According to HSE06, B on Si's site in α-quartz SiO2 [P3221] (charge +1, spin 1, about C2 symmetry, nucleus: O with 1 B at 1.47 Å and 1 Si at 1.69 Å, with the most spin, mean of 2 alike) (remark: a lower, rearranged state exists; HSE06, which gave the structure, may spread the hole too far) has a p-projected spin magnetization within the atom's PAW sphere of 0.483 electrons.
According to HSE06, a defect pair of magnesium substituting for aluminum and hydrogen in an interstitial position (Mg$_\text{Al}$–H$_\text{i}$) in alpha-Al$_{2}$O$_{3}$ (charge +2, spin 1, about C1 symmetry, nucleus: O with 3 Al at 1.90 to 1.99 Å, with the most spin) has a p-projected spin magnetization within the atom's PAW sphere of 0.654 electrons.
At the HSE06 level, Cr on Hf's site in monoclinic HfO2 [P21/c] (charge 0, spin 1, about C1 symmetry, nucleus: O with 3 Hf at 2.06 to 2.12 Å, 2.76 Å from the atom with the most spin) shows a p-projected spin magnetization within the atom's PAW sphere of 0.007 electrons.
At the HSE06 level, a defect pair of fluorine substituting for oxygen and a zinc vacancy defect (F$_\text{O}$–Vac$_\text{Zn}$) in B4 ZnO (charge +1, spin 1, about Cs symmetry, nucleus: O with 4 Zn at 1.95 to 1.98 Å, 3.03 Å from the atom with the most spin, mean of 2 alike) shows a p-projected spin magnetization within the atom's PAW sphere of 0.028 electrons.
At the HSE06 level, a defect pair of a silicon vacancy defect and oxygen in an interstitial position (Vac$_\text{Si}$–O$_\text{i}$) in beta-Si$_{3}$N$_{4}$ (charge +3, spin 1/2, about C1 symmetry, nucleus: N with 2 N at 1.35 to 1.36 Å and 1 O at 1.37 Å, part of the defect and with the most spin) shows a p-projected spin magnetization within the atom's PAW sphere of 0.356 electrons.
According to HSE06, a defect pair of aluminum substituting for gallium and the oxygen self-interstitial (Al$_\text{Ga}$–O$_\text{i}$) in InGaZnO$_{4}$ [P2/m] (Ga and Zn ordered in rows, charge +1, spin 1/2, about Cs symmetry, nucleus: O with 1 O at 1.31 Å and 2 In at 2.27 Å, part of the defect, 1.31 Å from the atom with the most spin) has a p-projected spin magnetization within the atom's PAW sphere of 0.359 electrons.